amorphous In-Ga-Zn oxide (In:Ga:Zn = 3:1:1), O atom (neighbours Zn at 1.99 Å (which has 4 O), Zn at 2.08 Å (5 O), In at 2.17 Å (5 O), Zn at 2.22 Å (4 O); H at 1.99 Å; 1.99 Å from the defect) with the most spin in its sphere at interstitial H (charge 0; as H on metal; nearest metals In at 1.9 Å, Ga at 2.0 Å, Zn at 2.4 Å, In at 3.5 Å and Zn at 3.6 Å) | LAK on r2SCAN geometries (remark: a learned potential made the glass; the structure isn't a minimum in HSE06; this form is never the stable one in HSE06) | s-projected atomic spin population (PAW sphere): 0.010 electrons | on-site p spin magnetisation within the PAW radius: 0.329 electrons
amorphous Al2O3 between TiN(001) electrodes, Al atom (bonded to 4 O at 1.73 to 1.80 Å; 2.7 Å into the amorphous Al2O3 from the electrode's outer plane) in a stack | LAK ΔSCF on r2SCAN geometries (remark: atoms' shifts narrowly missed their lab check; one small model of the interface; the stack has a lower, rebuilt form; the oxide's binding energies are probably too high) | Al 2p BE (vs. E_F, calibrated to one measured line): 75.37 eV
high-Σ asymmetric grain boundary in fcc Ir (Σ75, 52.2°, planes (3 -4 0)/(2 -11 10)) with interstitial O, site 2 of 132, sorted from most to least stable with an ML potential, 0.9 solute atoms nm⁻² | r2SCAN | nearest-neighbor O-Ir distance (shortest): 1.94 Å | Bader charge on the oxygen solute: -0.89 e | volume of the Voronoi polyhedron around the O solute: 13.2 Å³
indium gallium zinc oxide (ZnInGaO4) (R3m, no. 160), Au on the Zn site (Au_{Zn}) | r2SCAN | Q_Bader(Au), q = +2: 1.26 e | Q_Bader(Au), q = +1: 1.13 e | Q_Bader(Au), q = 0: 0.81 e | Q_Bader(Au), q = -1: 0.42 e
gas-phase dissociation RhCp(CO)(py)⁻ → RhCp(CO)⁻ + pyridine, py: pyridine | ωB97M-V//ωB97X-D3(BJ) (remark: not checked against measurements) | energy of dissociation at 0 K: 0.39 eV
amorphous In-Ga oxide (In:Ga = 1:1), O atom (bonded to 1 In and 2 Ga; 3.19 Å from the defect) at an O vacancy holding one H (charge +1; as H on metal; the missing O was bonded to 2 In and 1 Ga; nearest metals In at 1.8 Å, In at 2.0 Å, Ga at 2.8 Å, In at 3.6 Å and Ga at 3.7 Å) | r2SCAN (remark: not checked against measurements; a learned potential made the glass; includes a lasting rearrangement of the glass; without the cell's charged background, about 0.2 eV higher per unit of positive charge; with the core hole its sign may differ) | initial-state O 1s core-level binding energy shift relative to the O average in the defect-free film: 0.19 eV | initial-state O 1s core-level binding energy shift relative to the same atom in the defect-free structure: 0.18 eV
hydroxylated monoclinic HfO2(-111) slab carrying 2.3 bridging and 2.3 terminal OH groups per square nanometer, band of the symmetric C-H stretch of CH3 bonded to C (one mode per cell) at the reacting site after the step O-H* + ZnEt2 → O-ZnEt* + C2H6, simulation cell of 1.3 nm² | PBEsol (remark: such values missed their lab check in r2SCAN+rVV10; the product may have lower forms) | vibrational frequency in the harmonic approximation: 2914 cm^-1
Si0.5Ge0.5(001) 2×1, H-covered, strained to Si, −2.0%, reaction Si2H6(g) + H* → SiH3* + SiH4(g) (exchange with a surface group; the molecule's Si atom gives one of its own H atoms to the leaving group, and takes the surface's) at a surface Si atom, surface supercell of 2.36 nm² | transition-state theory on ωB97M-V//r2SCAN+rVV10 with a CCSD(T) cluster correction (remark: not checked against measurements; one random arrangement of the alloy) | log₁₀ of the first-order rate constant for reaction from the adsorbed state, in s⁻¹, at 800 °C: 3.4 | log₁₀ of the first-order rate constant for reaction from the adsorbed state, in s⁻¹, at 1000 °C: 4.8
amorphous In-Ga-Zn oxide (In:Ga:Zn = 3:1:2), O atom (neighbours Ga at 1.82 Å (which has 4 O), In at 2.11 Å (5 O), Zn at 2.18 Å (4 O), In at 2.22 Å (6 O); 1.58 Å from the defect) at an O vacancy (charge +2; the missing O was bonded to 1 In, 2 Ga and 1 Zn; nearest metals Zn at 2.0 Å, In at 2.1 Å, Ga at 2.2 Å, Ga at 2.3 Å and In at 3.7 Å), 1 eV broadening, energy scale calibrated to ZnO's measured peak | r2SCAN with a full core hole (remark: such values missed their lab check; a learned potential made the glass; includes a lasting rearrangement of the glass) | O K-edge absorption onset at a cross section of 0.25 Mb: 531.97 eV | O K-edge XAS centroid (528–548 eV): 538.86 eV | position of the 1st of 2 absorption peaks at the O K edge: 534.2 eV | photon energy of O K-edge absorption peak 2 of 2: 539.8 eV
anatase TiO2 co-doped with 2 La on Ti and 2 Cl on O sites per 8 formula units, most stable of the configurations tested, unstressed P-1 structure | r2SCAN+rVV10 (remark: not checked against measurements; the anatase cell is probably only metastable; the anatase cell is partly reconstructed) | VBM O fraction: 0.90 | VBM Ti fraction: 0.06 | Ti weight at the conduction band minimum (CBM): 0.93 | O weight at the conduction band minimum (CBM): 0.06
Te-substitutional Si in freestanding ML 2H-MoTe2 | r2SCAN+rVV10 + SOC (remark: such values missed their lab check) | (0/-) acceptor level above the valence band: 1.03 eV | (0/-) acceptor level below the conduction band: 0.01 eV | (0/-1) charge transition level relative to the vacuum level: -3.92 eV
[VO(C2H3O2)(OH)2(H2O)] in aqueous solution, distorted octahedral, singlet, ligand bound by 2 carboxyl O; ligand, in any protonation state: acetate | B3LYP-D4/C-PCM with no outer waters | distance from the most positive H to its bonded O atom: 0.970 Å | zero-point energy: 276.9 kJ/mol | coordination number of V: 6
Al-doped tetragonal (P42/nmc) ZrO2 with Al on 6.25% of cation sites and compensating vacancies on 1.56% of O sites, on a (111) polar-phase template at 0% epitaxial strain, in its own energetically favored orientation, one Zr30Al2O63 quasirandom configuration | PBEsol (remark: the same calculation in r2SCAN+rVV10 missed its lab check) | average low-frequency dielectric constant at constant strain: 44.0 | zero-frequency out-of-plane permittivity, strain-clamped, with the fourfold axis roughly 55° from the film normal: 38.0 | lowest eigenvalue of the clamped static dielectric tensor: 20.4 | intermediate principal clamped static permittivity ε^S: 48.0 | largest principal static ε_r at constant strain: 63.8
gas-phase dissociation InCl3(NMe3) → InCl2(NMe3) + Cl | r2SCAN-D4//ωB97X-D3(BJ) (remark: not checked against measurements) | bond dissociation energy at 0 K: 4.00 eV
neutral Pd atom interacting with a second neutral Pd atom in vacuum, lowest-lying state found, measured from the free-atom dissociation limit | scalar-relativistic LDA (remark: not checked against measurements) | interatomic potential at 0.8 Å: 566.1 eV | interatomic potential at 0.9 Å: 338.2 eV | interatomic potential at 1 Å: 209.8 eV | interatomic potential at 1.1 Å: 133.6 eV | interatomic potential at 1.2 Å: 85.05 eV | interatomic potential at 1.3 Å: 53.62 eV
NiPr2⁻ + AlH2 fragmentation channel in DEA to gaseous AlH2(NiPr2) | B2GP-PLYP-D3(BJ)//ωB97X-D3(BJ) (remark: not checked against measurements) | thermodynamic threshold (T = 0 K): 3.26 eV
O on Se's site in free-standing monolayer PdSe2 (pentagonal) | dielectric-dependent range-separated hybrid r2SCAN (remark: such values missed their lab check) | (0/-) acceptor level above the valence band: 2.56 eV | (0/-) acceptor level below the conduction band: 0.24 eV | (0/-1) charge transition level relative to the vacuum level: -3.74 eV
scandium trialuminide (Al3Sc) (Pm-3m, no. 221), free-standing (111) nanofilm (thickness 0.71 nm), 3 atomic planes, ordered array of 3.5 O adatoms per nm² on the upper surface, at 300 K, current flow in the [10-1] direction | RPBE on rescaled r2SCAN geometries (remark: not checked against measurements) | conductance per unit width in the ballistic limit (Fermi energy shifted by -0.2 eV): 3.73 G₀/nm | conductance per unit width in the ballistic limit (Fermi energy shifted by -0.1 eV): 3.89 G₀/nm | conductance per unit width in the ballistic limit (Fermi energy shifted by +0.1 eV): 3.13 G₀/nm | conductance per unit width in the ballistic limit (Fermi energy shifted by +0.2 eV): 3.16 G₀/nm
a single Mo adatom on Ru(0001) under 3% of biaxial compression | RPBE (remark: the same calculation in r2SCAN+rVV10 missed its lab check on metal adatoms) | adatom binding energy relative to the free atom (negative = bound): -4.590 eV
h-BN-like AlN with 12.5% Sc substitution on the cation sublattice, layers constrained to be planar, zero stress, one Al42Sc6N48 special quasirandom structure (SQS) | LDA (remark: not checked against measurements) | relative energy (wurtzite phase = 0): 112.0 meV per formula unit
polar dissociation of an isolated Mo(OAc)3 molecule to Mo(OAc)2⁺ and OAc⁻ by electron impact | r2SCAN-D4//ωB97X-D3(BJ) (remark: not checked against measurements) | thermodynamic threshold (T = 0 K): 8.23 eV
pristine W(110), reaction Mo(cht)(CO)3 → Mo(cht)(CO)2* + CO* (Mo(cht)(CO)3 = tricarbonyl(cycloheptatriene)molybdenum), supercell area of 1.13 nm² | optB88-vdW//r2SCAN+rVV10 (remark: r2SCAN+rVV10 missed its lab check on barriers) | saddle-point energy relative to the isolated reactants: -4.82 eV
an adlayer of atomic Co on Co/Si-terminated CoSi(100), 1.17 nm² cell | optB88-vdW//rev-vdW-DF2 (remark: not checked against measurements; lies above a mixture of thinner and denser layers in rev-vdW-DF2) | average formation energy per adsorbate at a coverage of 17.9 nm⁻², relative to bulk Co: 0.41 eV
bare Ru(0001) versus amorphous HfO2 with 6.7 OH per nm², initial uptake of tricarbonyl(trimethylenemethane)ruthenium after the inhibitor butanal (100 Pa; a layer with a one-molecule gap in each cell wherever it stays), precursor at 10 Pa | transition-state theory on optB88-vdW//r2SCAN+rVV10 (no better than guessing on published processes) (remark: r2SCAN+rVV10 missed its lab check on sticking probabilities; first steps on ideal surfaces, not a film's selectivity; one patch of a glass that a learned potential made; the limits are for a further step that takes 1 s or no time; this approach missed its lab check on selectivity; uptake on HfO2 is rough; uptake on Ru(0001) is rough) | lower bound on log10(r_uptake on Ru(0001) / r_uptake on HfO2) at 150 °C: 5.5 | lower bound on log10(r_uptake on Ru(0001) / r_uptake on HfO2) at 250 °C: 4.7 | lower bound on log10(r_uptake on Ru(0001) / r_uptake on HfO2) at 350 °C: 4.3 | upper bound for the uptake rate on Ru(0001) relative to that on HfO2, as log10, at 150 °C: 7.4 | upper bound for the uptake rate on Ru(0001) relative to that on HfO2, as log10, at 250 °C: 6.7 | upper bound for the uptake rate on Ru(0001) relative to that on HfO2, as log10, at 350 °C: 5.8